Computed values

Q: What does r2SCAN shifted to the HSE06 gap give for tetragonal Bi2Ni4Sb2Zr3 (No. 121)?
A: The zero-frequency electronic refractive index is 4.23, the ε_∞ is 17.9, the index of refraction at 589 nm is 5.45, the Δn(λ → ∞) is 0.091, the double refraction for 589 nm light is 0.065 and the direct absorption onset at α = 1 μm⁻¹ is 1.33 eV.